DFT results

compound, symmetry, case, theory, remark, result
α-cristobalite SiO2(101) with 4.9 Cl per nm², -, "etch step (*O)3SiCl + HCl(g) → (*O)2SiCl2 + *OH (HCl breaking the Si-O back bond), 1.63 nm² cell", r2SCAN+rVV10, so low a frequency is only rough, lower bound on the magnitude of the TS imaginary frequency 54 cm-1
copper (Cu), Fm-3m, "freestanding 1.14-nm-thick (110)-oriented thin film, 9 atomic layers thick, top surface covered by an ordered fluorine overlayer at 5.5 atoms nm⁻²", r²SCAN, -, relaxed interlayer distance between layers 1 and 2 from the top 1.265 Å; relaxed interlayer distance between layers 2 and 3 from the top 1.228 Å; relaxed interlayer distance between layers 3 and 4 from the top 1.295 Å